First-principles data

Ba3As2P in P-62m; AMSET without the carriers' screening of phonons (r2SCAN's bands fitted to HSE06's, with spin-orbit coupling); fraction of electron scattering due to polar phonons in the pure crystal at 600 K 95 %; n-type power factor anisotropy at 600 K (AMSET, best-axis peak over worst-axis value at the same doping) 20.4; peak n-type thermoelectric power factor S²σ at 600 K along the most favorable axis, from AMSET 16.3 μW/(cm K²); electrical conductivity σ calculated with AMSET for 10¹⁹ cm⁻³ electron doping at 600 K 49 S/cm; AMSET-calculated mobility at 600 K for an electron concentration of 10¹⁹ cm⁻³ 31 cm²/Vs
chalcopyrite MgSiAs2; AMSET without the carriers' screening of phonons (r2SCAN's bands fitted to HSE06's, with spin-orbit coupling); fraction of electron scattering due to polar phonons in the pure crystal at 600 K 94 %; n-type power factor anisotropy at 600 K (AMSET, best-axis peak over worst-axis value at the same doping) 1.6; peak n-type thermoelectric power factor S²σ at 600 K along the most favorable axis, from AMSET 29.9 μW/(cm K²); electrical conductivity σ calculated with AMSET for 10¹⁹ cm⁻³ electron doping at 600 K 124 S/cm; AMSET-calculated mobility at 600 K for an electron concentration of 10¹⁹ cm⁻³ 78 cm²/Vs
Sc3InS6 in R3; AMSET without the carriers' screening of phonons (r2SCAN's bands fitted to HSE06's, with spin-orbit coupling); fraction of electron scattering due to polar phonons in the pure crystal at 600 K 99 %; n-type power factor anisotropy at 600 K (AMSET, best-axis peak over worst-axis value at the same doping) 2.7; peak n-type thermoelectric power factor S²σ at 600 K along the most favorable axis, from AMSET 11.5 μW/(cm K²); electrical conductivity σ calculated with AMSET for 10¹⁹ cm⁻³ electron doping at 600 K 9 S/cm; AMSET-calculated mobility at 600 K for an electron concentration of 10¹⁹ cm⁻³ 6 cm²/Vs